Formula  Space group  System  Functional  Remark  Result  experimental value
AlGa3B4N4P4  P-6m2  +3% biaxial strain in the (0001) plane  PBE+D3(BJ)  -  energy relative to the unstrained structure 43.49 meV atom⁻¹; average of the two in-plane principal stresses (tension taken as positive) 14.81 GPa  -
NiPt  R-3m, #166  -  LDA  -  atomic volume 12.7 Å³/atom  -
Cu2MgHfS4  P-3m1, #164  -  r²SCAN  doubtful: it includes the strain energy of another functional's geometry  heat of formation -0.92 eV/atom  -
Ga2AlSb3  Cm  Cm order  r²SCAN  -  energy relative to the Cc ordering -0.129 meV atom⁻¹  -
AlBN2  P3m1, #156  +1.5% biaxial strain in the (0001) plane  PET-MAD-S 1.6 (machine-learned potential)  -  energy relative to the unstrained structure 6.745 meV atom⁻¹; average of the two in-plane principal stresses (tension taken as positive) 8.315 GPa  -
Cr3NiO6  R3, #146  -  CHGNet 0.3.0 (machine-learned potential)  not the ground state  C44 66.84 GPa; VRH Poisson's ratio 0.325; polycrystalline P-wave velocity 6.410 km s⁻¹; transverse sound velocity v_t of the polycrystalline aggregate 3.265 km s⁻¹; Debye temperature Θ_D from the average sound velocity 504.0 K  -
MgCdZn2O4  P1  -  PBEsol+D3  -  atomic volume 13.3 Å³/atom  -
SrFe3Ge4O12  C2, #5  -  PBE+U  -  heat of formation -2.10 eV/atom  -
HgZn2S3  P63mc, #186  -  Stillinger-Weber (force field)  without LO-TO splitting  top zone-centre optical mode 456 cm-1  -
bcc silver  -  -  PBE  -  theoretical density 9.958 g/cc; mean nearest-neighbor separation 2.859 Å; length of lattice vector a 3.301 Å; ⟨d_NN⟩ (Ag site, 8-fold coordination) 2.859 Å  Ag (cubic close-packed, Fm-3m): density = 10.5 g/cm³
PbCuOF  P4/nmm, #129  -  PBE  -  heat of formation -1.03 eV/atom  -
GeSiN2O  P21, #4  +1.5% biaxial strain in the (010) plane, other dimensions held  HSE06@PBE  -  computed energy band gap 5.13 eV  -
Na2NbNO6  R32, #155  -  PBE  -  computed energy band gap 1.92 eV  -
CsCl-type cesium auride  Pm-3m, #221  -  HSE06@PBE  -  computed minimum direct energy gap 1.794 eV  -
KNaFeF5  C2/m  -  PBE+U  -  heat of formation -2.87 eV/atom  -
HfTiRuN3  P3m1, #156  -  PBEsol  -  atomic volume 10.1 Å³/atom  -
Ru4GeV  P-6  -  PBEsol  doubtful: it includes the strain energy of another functional's geometry  heat of formation 0.07 eV/atom  -
ordered In0.25Sc0.75N  P-6m2, #187  -  r²SCAN  -  atomic volume 13.7 Å³/atom  -
ordered Li4Si0.5Ge0.5O4  Amm2, #38  -  PBE+D3  -  harmonic average of the effective mass of holes over crystal directions 2.916 m0  -
AgCuO4  Imma, #74  -  PBE  -  length of lattice vector a 5.564 Å; unit-cell edge length b 6.165 Å; lattice parameter c 9.407 Å; theoretical density 4.845 g/cc; mean nearest-neighbor separation 1.954 Å; shortest center-to-vertex distance in the O coordination polyhedron 1.885 Å  -
ordered PbS0.25Se0.5Te0.25  C2/m, #12  +1% uniaxial strain along [010]  PBEsol  doubtful: the gap is so narrow that the bands may be inverted  CBM effective mass 0.11 m0  -
In2TeS  R-3m  at 1.5 GPa  PBEsol  -  atomic volume 24.5 Å³/atom  -
Pt3Pd5Ge8  Pm, #6  -  r²SCAN  doubtful: it includes the strain energy of another functional's geometry  heat of formation -0.44 eV/atom  -
ordered Na0.5Li0.5CuSe  P4mm, #99  -  PBEsol  -  min. optical phonon freq. at Γ (imag. as negative) 64.85 cm-1  -